DFT results

4H-SiC (space group P63mc), interstitial Au, 4H polytype, charge +1, on the Si site with 4 C at 1.89 to 1.90 Å by r²SCAN (remark: such values missed their lab check) → initial-state C 1s binding-energy shift from the perfect crystal (mean over 2 atoms 1.8 Å from the defect's centre) 0.94 eV, initial-state C 1s binding-energy shift from the perfect crystal (one atom 2.8 Å from the defect's centre, the 3rd highest in value of 3 sorts there) -0.45 eV, initial-state C 1s binding-energy shift from the perfect crystal (one atom 2.8 Å from the defect's centre, the 2nd highest in value of 3 sorts there) -0.36 eV, initial-state C 1s binding-energy shift from the perfect crystal (mean over 2 atoms 2.8 Å from the defect's centre, the highest in value of 3 sorts there) 1.77 eV